Calculated properties

Calculations on monoclinic Bi3SbTe6 in #6 (uniaxially strained by +1.2% along [100]) with r2SCAN+D3(BJ) yield a maximum first-shell bond length around antimony of 3.254 Å and a strain averaged over the two transverse directions of -0.402 %.

With PBEsol, we obtain for orthorhombic GaAlPSb in #25 ((010)-plane biaxial strain: -1%) a maximum first-shell bond length around antimony of 2.596 Å and a lattice strain perpendicular to the (010) planes of 0.618 %.

Calculations on orthorhombic In2Al2AsSb3 in #44 with r2SCAN yield a maximum first-shell bond length around antimony of 3.040 Å.

With PBE, we obtain for Ni3Sn2Sb2 in C2/m (+1% uniaxial strain along [001]) a maximum first-shell bond length around antimony of 2.773 Å and a strain averaged over the two transverse directions of -0.316 %.

Calculations on monoclinic BiSbSe3 in #9 ((100)-plane biaxial strain: +2%) with PBE yield a maximum first-shell bond length around antimony of 2.747 Å and a lattice strain perpendicular to the (100) planes of -1.760 %.

Calculations on Pb2SbNbO6 in Amm2 (+1.6% biaxial strain in the (001) plane) with PBEsol yield a maximum first-shell bond length around antimony of 2.127 Å and a lattice strain perpendicular to the (001) planes of -0.670 %.

With PBE, we obtain for orthorhombic BiSbO4 in #65 (uniaxially strained by +2.4% along [010]) a maximum first-shell bond length around antimony of 2.103 Å and a strain averaged over the two transverse directions of -0.223 %.

With r2SCAN, we obtain for SbGaS2Te in Imm2 a maximum first-shell bond length around antimony of 2.849 Å.